r²SCAN+rVV10 run on ordered Sn0.5Ge0.5OF2 (P-1) finished: volume per atom = 11.7 Å³ per atom
r2SCAN meta-GGA run on strontium scandium hafnium nitride (SrSc8Hf9N18) (P-31m) finished: volume per atom = 11.8 Å³ per atom